First-principles data

(112̄0) YScAl₂N₄ surface (space group R3̄m), t_film = 7.8 Å / GGA-PBEsol / specific surface energy: 2.4 J m-2
Bi₂SSe₂ (space group R3̄m), 2D sheet, 3 ML / MACE-MPA-0+D3(BJ) (machine-learned potential) / cleavage energy: 0.4 J m-2
(100) D022-TiGa₃ surface, t_film = 7.5 Å / GGA-PBEsol / vacuum work function: 4.4 eV
PdTeSe (space group P3m1) / SevenNet-l3i5 (machine-learned potential) / V/N: 23 Å3/atom
ZnCd₃O₄ (space group P4̄3m) / r²SCAN (remark: doubtful: it includes the strain energy of another functional's geometry) / mixing enthalpy with respect to F4̄3m CdO and F4̄3m ZnO: 13.27 meV per atom
MnFeNi (space group P3m1) / GGA-PBEsol / DOS near E_F (about ±0.4 eV): 1.381 states/eV per atom
(001) PdAu₄ surface (space group C2/m), t_film = 18.0 Å / GGA-PBEsol / DOS near E_F (about ±0.2 eV): 0.348 states/eV per atom
AgPtNi₂Cd₃Sn₃ (space group Pm) / GGA-PBE / V/N: 20 Å3/atom
MgCdSSe (space group P3m1), (11-20) surface, 8.3 Å film / revPBE (remark: doubtful: it includes the strain energy of another functional's geometry) / specific surface energy: 0.3 J m-2
In2GaP3 (space group I-4m2), (100) surface, 6.1 Å film / HSE06@PBE / calculated VBM–CBM gap: 1.2 eV
MgZn₃Sn₂Si₂O₁₂ (space group R3) / rigid-ion Morse (force field) / G_Hill: 67.88 GPa / Young's modulus E in the Hill approximation: 177.9 GPa / elastic constant C11: 324.6 GPa / elastic constant C12: 139.1 GPa / elastic constant C13: 66.45 GPa / elastic constant C33: 248.2 GPa
CrMoCN (space group P3m1), Sb substituting for Mo (Sb_Mo), 1 out of 9 / GGA-PBE (remark: doubtful) / DOS near E_F (about ±0.4 eV): 0.505 states/eV per atom / spin polarization near the Fermi level: 8.78 % / net μ_spin per cell: 2.741 μB / largest atomic spin magnetic moment: 1.319 μB
(100) CsKH₂F₄ surface (space group I422), t_film = 8.9 Å / GGA-PBEsol (remark: doubtful: the cells may differ in a second way, such as a distortion that only some of them made, so their differences needn't come from the stated change) / specific surface energy: 0.1 J m-2
(010) SiO₂ surface (space group Pna2₁), t_film = 10.7 Å / MACE-MPA-0 (machine-learned potential) / specific surface energy: 1.9 J m-2; vs experiment: SiO2 (phase not stated): mean surface energy = 0.287 J/m² (surface free energy in vacuo)
WSe₃ (space group P4/ncc) / PBE+D3(BJ) / formation energy from the elements: 0.0 eV/atom
In₂AlN₃ (space group P3m1), neutral In-site vacancy (V_In) (site 3 of 4), periodic cell with 36 atoms / r²SCAN (remark: doubtful) / largest atomic spin magnetic moment: 0.632 μB
SnGe₂SiO₈ (space group Pmmm), neutral Sn-on-Ge antisite (Sn_Ge) (site 2 of 2), periodic cell with 36 atoms / HSE06@PBE / calculated largest energy gap near the Fermi level: 3.191 eV / calculated gap between the highest occupied and lowest unoccupied levels: 3.191 eV
W2MoS5Se, sheet / GGA-PBEsol (remark: doubtful) / VBM depth below vacuum: 5.8 eV
(111) fluorite-type BaCl₂ surface, t_film = 4.3 Å / PBE0@PBE / calculated VBM–CBM gap: 7.1 eV
(010) NbMo surface (space group Cmmm), t_film = 6.9 Å / AM05 / calculated VBM–CBM gap: 0.0 eV
YInAlN₃ (space group P3m1), Ti substituting for Al (Ti_Al), 1 out of 9 / GGA-PBE (remark: doubtful: the moment doesn't fit the electron count, so bands are partly filled on this k-mesh) / net μ_spin per cell: 0.570 μB / largest atomic spin magnetic moment: 0.290 μB
PtAl, slab model of the (110) surface, ≈13 Å thick, Al → Mn substitution at the outermost Al sites / GGA-PBEsol / average nearest-neighbor distance: 2.583 angstrom / thickness d from the bottommost to the topmost atom: 11.09 angstrom / distance from a substituent to the closest unsubstituted atom of the slab: 2.664 angstrom
GeSb₂Te₄ (space group R3̄m), neutral Sb-site vacancy (V_Sb), periodic cell with 28 atoms / r²SCAN / DOS near E_F (about ±0.4 eV): 0.477 states/eV per atom
(010) Nb₂WVO₈ surface (space group Cmm2), t_film = 3.4 Å / HSE03 (remark: not the ground state) / calculated VBM–CBM gap: 0.0 eV
O'3-NaNiO2 (space group C2/m), (100) surface, 5.0 Å film / r²SCAN / calculated VBM–CBM gap: 0.3 eV
Ni2CuZn (space group Fm-3m), (110) surface, 8.1 Å film / GGA-PBEsol / vacuum work function: 4.9 eV
WMo3S8 (space group Pmm2), neutral S vacancy (site 1 of 4), 24-atom cell / GFN1-xTB (tight binding) (remark: doubtful: it relaxed to a cell whose proportions differ from the given one's by over 8%) / calculated largest energy gap near the Fermi level: 0.419 eV / calculated gap between the highest occupied and lowest unoccupied levels: 0.419 eV
HfSnS4 (space group Imma), Br substituting for S (next to 2 Hf and 1 Sn), 1 in 16 / GGA-PBEsol (remark: doubtful: it includes the strain energy of another functional's geometry) / substitutional energy: -0.7 eV
2H-Si / GGA-PBEsol / unit-cell edge length a: 3.830 angstrom / length of lattice vector c: 6.332 angstrom; vs experiment: a = 3.8, c = 6.28 Å (δ-Si, α-La type, decompressed from β-Si)
Se2S (space group C2) / PBE+D3(BJ) / mean interatomic distance between sulfur and its 2 nearest neighbouring atoms: 2.270 angstrom
Ga2Al2SbAs3 (space group R3m) / GGA-PBE (remark: doubtful: the cell and its end members may not have kept one structure) / mixing enthalpy with respect to R3m GaAlSb₂ and R3m GaAlAs₂: 19.31 meV per atom
Sr₂Ni₂SiGe (space group Pmm2), Ga substituting for Ge (Ga_Ge), 1 out of 4 / PET-OMat-S (machine-learned potential) / substitutional energy: 0.5 eV